Relaxed structures from a DFT study of these cases:
- solid La(ptac)3(bipy); molecular crystal, hypothetical packing copied from the Ce analogue
- gaseous La(ptac)3(bipy); hypothetical packing copied from the Ce analogue

They can include metastable forms, forms that only their symmetry keeps from distorting, and reference structures, such as a clean host or a free molecule. Many lattices were held, and may come from another functional.

The crystal (LaC34H38N2O6F9), relaxed in rev-vdW-DF2 with the lattice free:
{"group": "P-1", "cell": {"a": 9.422, "b": 12.312, "c": 17.584, "alpha": 100.2, "beta": 103.96, "gamma": 101.6}, "sites": [["C", "2i", 0.0134, 0.2106, 0.184], ["C", "2i", 0.0165, 0.9236, 0.3368], ["C", "2i", 0.0238, 0.6932, 0.5122], ["C", "2i", 0.0417, 0.3373, 0.9097], ["C", "2i", 0.0583, 0.0875, 0.7532], ["C", "2i", 0.094, 0.8261, 0.344], ["C", "2i", 0.1039, 0.738, 0.1065], ["C", "2i", 0.1079, 0.0942, 0.6199], ["C", "2i", 0.1107, 0.3238, 0.4665], ["C", "2i", 0.1163, 0.5852, 0.6065], ["C", "2i", 0.1196, 0.7493, 0.8366], ["C", "2i", 0.1237, 0.3854, 0.4081], ["C", "2i", 0.1247, 0.0423, 0.3737], ["C", "2i", 0.1383, 0.6476, 0.549], ["C", "2i", 0.1542, 0.2192, 0.0027], ["C", "2i", 0.1569, 0.2835, 0.2195], ["C", "2i", 0.1714, 0.4282, 0.0525], ["C", "2i", 0.1723, 0.3356, 0.9807], ["C", "2i", 0.2318, 0.7326, 0.1635], ["C", "2i", 0.2321, 0.5312, 0.6456], ["C", "2i", 0.2425, 0.8451, 0.3959], ["C", "2i", 0.2768, 0.8329, 0.8679], ["C", "2i", 0.278, 0.9488, 0.918], ["C", "2i", 0.2931, 0.2307, 0.2341], ["C", "2i", 0.3062, 0.4328, 0.7432], ["C", "2i", 0.3109, 0.757, 0.4094], ["C", "2i", 0.3231, 0.3676, 0.9608], ["C", "2i", 0.3239, 0.849, 0.7912], ["C", "2i", 0.3611, 0.5262, 0.6201], ["C", "2i", 0.3819, 0.8206, 0.1753], ["C", "2i", 0.3882, 0.7795, 0.9186], ["C", "2i", 0.4372, 0.4249, 0.7215], ["C", "2i", 0.4635, 0.4716, 0.658], ["C", "2i", 0.4718, 0.7934, 0.4691], ["F", "2i", 0.2583, 0.116, 0.2019], ["F", "2i", 0.3602, 0.2478, 0.3152], ["F", "2i", 0.3718, 0.8932, 0.1249], ["F", "2i", 0.4006, 0.2813, 0.2025], ["F", "2i", 0.421, 0.1782, 0.5695], ["F", "2i", 0.4345, 0.8864, 0.2523], ["F", "2i", 0.4914, 0.7672, 0.1627], ["F", "2i", 0.4922, 0.8852, 0.5306], ["F", "2i", 0.4948, 0.2929, 0.4962], ["H", "2i", 0.0041, 0.1194, 0.1697], ["H", "2i", 0.0274, 0.9264, 0.214], ["H", "2i", 0.0396, 0.7408, 0.4667], ["H", "2i", 0.058, 0.1986, 0.0274], ["H", "2i", 0.0586, 0.0877, 0.5552], ["H", "2i", 0.063, 0.1075, 0.3617], ["H", "2i", 0.0638, 0.4085, 0.0679], ["H", "2i", 0.1177, 0.8024, 0.0719], ["H", "2i", 0.1234, 0.023, 0.7592], ["H", "2i", 0.1359, 0.1725, 0.7815], ["H", "2i", 0.1396, 0.1501, 0.95], ["H", "2i", 0.1709, 0.0281, 0.6253], ["H", "2i", 0.1709, 0.0577, 0.4396], ["H", "2i", 0.1867, 0.5124, 0.0376], ["H", "2i", 0.1888, 0.1783, 0.6469], ["H", "2i", 0.2041, 0.2905, 0.4942], ["H", "2i", 0.2086, 0.9947, 0.8827], ["H", "2i", 0.2199, 0.0552, 0.3474], ["H", "2i", 0.2267, 0.4001, 0.389], ["H", "2i", 0.2378, 0.9395, 0.971], ["H", "2i", 0.2436, 0.6595, 0.5325], ["H", "2i", 0.2447, 0.8852, 0.7525], ["H", "2i", 0.2568, 0.2206, 0.0493], ["H", "2i", 0.2645, 0.4331, 0.1059], ["H", "2i", 0.2791, 0.3964, 0.7919], ["H", "2i", 0.3055, 0.9315, 0.4286], ["H", "2i", 0.3269, 0.7667, 0.7557], ["H", "2i", 0.3287, 0.3025, 0.9105], ["H", "2i", 0.3393, 0.4505, 0.9446], ["H", "2i", 0.3562, 0.7655, 0.9731], ["H", "2i", 0.3809, 0.5631, 0.5705], ["H", "2i", 0.3914, 0.697, 0.8839], ["H", "2i", 0.3946, 0.0035, 0.9398], ["H", "2i", 0.4172, 0.3731, 0.0139], ["H", "2i", 0.437, 0.5354, 0.362], ["H", "2i", 0.4375, 0.9074, 0.8086], ["H", "2i", 0.4836, 0.6173, 0.247], ["H", "2i", 0.4975, 0.1626, 0.0624], ["La", "2i", 0.0539, 0.5398, 0.2544], ["N", "2i", 0.0138, 0.4297, 0.3721], ["N", "2i", 0.2051, 0.4833, 0.7058], ["O", "2i", 0.015, 0.7271, 0.3038], ["O", "2i", 0.068, 0.4114, 0.8695], ["O", "2i", 0.114, 0.6438, 0.8268], ["O", "2i", 0.1955, 0.3922, 0.2438], ["O", "2i", 0.2448, 0.6637, 0.2095], ["O", "2i", 0.2611, 0.6499, 0.3792]]}

A free molecule (34 C, 9 F, 38 H, 1 La, 2 N and 6 O atoms), relaxed in rev-vdW-DF2:
90
pbc="F F F"
H -3.485 -5.753 -0.144
H -3.728 -0.186 -4.358
H -2.155 -5.448 1.98
H -2.323 1.784 -3.642
H -3.589 -3.888 -1.775
H -3.745 -2.225 -2.947
H 2.973 3.744 1.01
H 2.213 -4.835 -0.521
H -2.605 2.004 4.186
H -0.966 -3.271 2.332
H -0.992 1.582 -1.522
H 2.473 5.072 -0.865
H 3.449 4.85 -2.336
H 4.092 4.323 -0.768
H 0.554 3.794 -2.091
H 0.905 2.188 -2.798
H 1.645 3.656 -3.495
H 3.916 2.524 -3.25
H 3.156 1.097 -2.482
H 4.477 1.965 -1.651
H 2.272 -1.276 -3.233
H 2.722 -2.491 -4.47
H 3.623 -2.403 -2.932
H 2.213 -4.931 -4.086
H 1.453 -5.491 -2.579
H 3.139 -4.898 -2.57
H -0.115 -2.116 -3.298
H -0.482 -3.841 -3.002
H 0.329 -3.349 -4.514
H -1.325 5.408 1.249
H -0.525 3.924 0.644
H -0.294 4.436 2.335
H -2.804 3.058 -0.135
H -3.582 4.542 0.492
H -4.162 2.938 1.018
H -3.844 3.699 3.442
H -3.205 5.259 2.881
H -2.243 4.267 3.999
F 1.455 3.063 4.184
F 3.369 1.981 4.21
F 3.247 3.973 3.298
F 2.717 -5.733 1.553
F 1.165 -4.949 2.895
F 3.198 -4.115 2.954
F -2.842 0.375 5.822
F -3.016 -1.538 4.754
F -1.115 -0.974 5.7
O 1.647 0.976 2.284
O 1.436 -2.427 1.639
O -1.068 -0.666 2.935
O 1.415 1.231 -0.51
O 1.029 -1.776 -1.052
O -1.196 1.552 1.211
C -2.955 -4.821 0.057
C -3.13 -0.225 -3.445
C -2.221 -4.659 1.23
C -2.356 0.865 -3.055
C -3.012 -3.773 -0.859
C -3.136 -1.37 -2.655
C 2.451 2.795 0.936
C 1.846 -3.848 -0.257
C -2.067 1.47 3.41
C -1.554 -3.451 1.429
C -1.614 0.758 -1.879
C -2.321 -2.585 -0.585
C -2.359 -1.407 -1.488
C 2.19 2.112 2.125
C 1.807 -3.515 1.097
C -1.716 0.145 3.669
C 2.094 2.297 -0.342
C 1.482 -2.94 -1.286
C -1.8 2.119 2.178
N -1.59 -2.447 0.542
N -1.61 -0.345 -1.12
C 2.581 2.79 3.455
C 2.237 -4.587 2.12
C -2.174 -0.486 4.999
C 3.175 4.391 -1.372
C 1.335 3.17 -2.557
C 3.589 2.09 -2.292
C 2.625 -2.306 -3.389
C 2.139 -4.741 -3.003
C 0.254 -3.142 -3.435
C -1.023 4.381 1.511
C -3.264 3.519 0.751
C -2.926 4.225 3.136
C 2.55 3.015 -1.624
C 1.634 -3.313 -2.771
C -2.263 3.563 1.923
La 0.224 -0.426 0.868

A free molecule (34 C, 9 F, 38 H, 1 La, 2 N and 6 O atoms), relaxed in rev-vdW-DF2:
90
pbc="F F F"
H -5.011 -3.46 3.029
H -4.683 3.23 1.036
H -2.813 -4.701 3.013
H -2.431 4.008 0.204
H -5.068 -1.106 2.25
H -4.942 0.879 1.78
H 4.064 1.598 -1.872
H -2.587 -4.287 -2.021
H 3.364 0.295 4.021
H -0.781 -3.506 2.16
H -0.547 2.347 0.156
H 3.287 3.844 -2.197
H 2.65 4.224 -3.814
H 3.728 2.831 -3.601
H 0.796 3.897 -1.415
H -0.387 2.819 -2.216
H 0.307 4.208 -3.1
H 1.01 2.638 -4.962
H 0.34 1.247 -4.057
H 2.037 1.221 -4.612
H -3.656 -3.573 -3.866
H -5.065 -2.491 -3.853
H -4.69 -3.462 -2.413
H -5.103 -0.392 -2.503
H -3.684 0.083 -1.522
H -4.705 -1.296 -1.016
H -3.603 -0.554 -4.547
H -2.158 -1.601 -4.53
H -2.18 -0.105 -3.555
H 4.502 2.142 1.289
H 4.825 1.756 2.997
H 4.775 3.457 2.464
H 2.309 3.227 0.598
H 2.629 4.539 1.769
H 1.083 3.645 1.82
H 1.494 3.057 4.296
H 2.978 4.042 4.187
H 3.06 2.371 4.795
F 5.219 -0.705 0.783
F 5.353 -1.642 -1.2
F 5.869 0.478 -0.947
F 0.607 -5.878 -1.153
F -1.547 -6.247 -1.358
F -0.694 -5.815 0.618
F 3.492 -1.74 5.122
F 1.501 -2.66 5.001
F 3.099 -3.315 3.645
O 2.715 -1.023 -0.337
O 0.096 -3.274 -0.334
O 1.214 -1.666 2.404
O 0.868 0.773 -1.478
O -1.507 -1.217 -1.348
O 1.307 1.013 1.513
C -4.096 -2.978 2.678
C -3.833 2.547 0.994
C -2.887 -3.669 2.669
C -2.592 2.981 0.533
C -4.128 -1.657 2.239
C -3.978 1.226 1.408
C 3.225 1.004 -1.524
C -1.934 -3.53 -1.599
C 2.613 0.092 3.261
C -1.754 -3.009 2.194
C -1.543 2.063 0.502
C -2.945 -1.057 1.786
C -2.879 0.359 1.344
C 3.517 -0.157 -0.805
C -0.814 -3.966 -0.89
C 2.084 -1.193 3.208
C 1.908 1.381 -1.891
C -2.212 -2.157 -1.833
C 2.185 1.155 2.42
N -1.783 -1.746 1.75
N -1.681 0.788 0.889
C 4.999 -0.5 -0.546
C -0.615 -5.486 -0.711
C 2.558 -2.223 4.251
C 2.911 3.399 -3.132
C 0.524 3.415 -2.368
C 1.237 1.864 -4.212
C -4.242 -2.885 -3.237
C -4.273 -0.772 -1.885
C -2.793 -0.946 -3.911
C 4.317 2.464 2.326
C 2.165 3.548 1.64
C 2.57 3.026 4.061
C 1.671 2.53 -2.888
C -3.391 -1.721 -2.72
C 2.804 2.551 2.614
La 0.346 -0.895 0.263
